Computed values

## 3-layer stack of InSe in AbbA BaaB AbbA stacking, stacking sequence read from the bottom up, capital letters denote anions
DFT-LDA results
remark: not checked against measurements
average electrostatic potential at the atoms of layer 2 relative to those of layer 1 (layers numbered from the bottom): 15.9 mV
average electrostatic potential at the atoms of layer 3 relative to those of layer 2 (layers numbered from the bottom): -15.8 mV

## gaseous GaBrI⁺, singlet, cation of: bromoiodogallium
ωB97X-D3(BJ) results
Hirshfeld charge of the gallium atom: 0.68 e
Hirshfeld charge of the bromine atom: 0.10 e
Hirshfeld charge of the iodine atom: 0.23 e

## hydrogen transfer from adsorbed HN(CH3)2 to the N-terminated ε-TaN(10-11) surface to form adsorbed N(CH3)2
rev-vdW-DF2 results
length of the breaking N-H bond in the transition state: 1.40 Å
ν_imag of the transition state (magnitude, slab frozen): 1296 1/cm
net atomic Bader charges summed over the adsorbate in the transition state: -0.38 e
ZPE difference between transition state and initial state: -0.21 eV

## C-type Sc2O3, Li_{i}
DD-RSH-CAM results
remark: a lower state may be missing; the carriers may be the host's own; the host's gap may be too wide; this method missed its lab check
(1+/0) defect level above the top of the valence band: 6.44 eV
(1+/0) defect level below the bottom of the conduction band: 0.83 eV

## Ta [Im-3m, #229], substitutional Si (Ta site) at the 1/2⟨111⟩ dislocation of edge character, 1/2⟨111⟩(110) slip system, dislocation line along ⟨112⟩, one defect every 8.0 Å along the dislocation
DFT (PBEsol) results
dNN(Si) in the bulk: 2.82 Å
Löwdin atomic charge on Si (bulk): -0.32 e

## amorphous In-Ga-Zn oxide (In:Ga:Zn = 4:1:1), In atom (with a share of the trapped electrons; neighbours O at 2.12, 2.16, 2.21 and 2.24 Å; nearest metal Ga at 2.77 Å; 2.04 Å from the defect) at an O vacancy (charge 0; the missing O was bonded to 2 In, 1 Ga and 1 Zn; nearest metals Ga at 1.3 Å, In at 2.0 Å, In at 2.4 Å, Zn at 2.5 Å and In at 3.5 Å)
HSE06 on r2SCAN geometries results
remark: such values missed their lab check, which had only other elements; a learned potential made the glass
¹¹⁵In NQCC (C_Q): 349 MHz
EFG tensor asymmetry: 0.54

## bare Cu(111) surface, tetrakis(dimethylamido)hafnium adsorbed on a full inhibitor layer of thiophene (bound by thiophene → C4H3S* + ½ H2; 4.7 per nm²), simulation cell cross-section 1.48 nm²
transition-state theory on optB88-vdW//r2SCAN+rVV10 results
remark: not checked against measurements; with estimated vibrations
log10 of the first-order rate constant for molecular desorption in s⁻¹ at 150 °C: 11.8

## elementary step COH* → OH* + C* on CoSi2(111) with Si termination
harmonic transition-state theory on r2SCAN+rVV10//rev-vdW-DF2 results
remark: the same calculation in rev-vdW-DF2 missed its lab check on barriers; the surface itself rearranges; a lower minimum than the products' lies just after the saddle
log10 of the reverse reaction rate per site in s⁻¹ at unit coverages and 300 °C: 1.3

## product complex that precedes separation into CH3OH and SiF(OSiH3)3 in the vapor-phase HF + Si(OCH3)(OSiH3)3 reaction, singlet; second reactant: a molecular model of a methoxy group; surface modeled: silica
PBE0-D3(BJ)//ωB97X-D3(BJ) results
remark: not checked against measurements
relative enthalpy at 298 K (vs. separated reactants): -60.3 kJ mol⁻¹

## Al(CH3)2ClF(ads) → Al(CH3)2F(ads) + Cl(ads) on Al-terminated RuAl(100)
rev-vdW-DF2 results
remark: this method puts whole depositions too far uphill
reaction energy relative to isolated adsorbed species, without coadsorbate interactions: -0.04 eV

## gadolinium-doped wurtzite Al0.75Sc0.25N (12.5% of cation sites), zero pressure, single Al30Sc12Gd6N48 SQS realization, uniform (no nucleation or domain walls) switching through the layered hexagonal structure
r2SCAN meta-GGA results
half of the polarisation reversal 2P_s along the c-axis: 105.5 μC/cm2

## I-loss channel forming ZrCl⁻ in DEA to gaseous ZrClI
r2SCAN-D4//ωB97X-D3(BJ) results
remark: not checked against measurements
minimum energy thermochemically required for the reaction at 0 K: 2.93 eV